Simulation summary

monoclinic Zn2Sb3As (P21/c, monoclinic); DFT-r2SCAN; cohesive energy per atom: 2.34 eV atom⁻¹
triclinic MnSi3P5 (P1, triclinic); DFT-r2SCAN; cohesive energy per atom: 4.03 eV atom⁻¹